Calculated properties

orthorhombic actinium indium oxide (AcInO₃) [Pnma] by r²SCAN -> mean Bader charge on indium atoms 1.93 e, mean Bader charge on actinium atoms 2.28 e, mean Bader charge on oxygen atoms -1.40 e
monoclinic barium uranium neptunium sulfide (Ba₂UNpS₆) [P2₁/c] by r2SCAN+rVV10 shifted to the HSE06 gap -> refractive index at 589 nm nearly normal to the ab plane 1.50, n_b(589 nm) 1.73, index of refraction at 589 nm along a principal axis tilted 6° from a 1.96
CsPbHoCl6 [P312] by r2SCAN+rVV10 -> electron effective mass in the ab plane 2.7 m₀, electron mass parallel to the c-axis 3.1 m₀
hexagonal Zr-Cr-Sn compound Zr₆CrSn₂ [P6̄2m] by r²SCAN -> minimum Zr–Cr interatomic distance 2.70 Å, minimum Zr–Sn interatomic distance 3.02 Å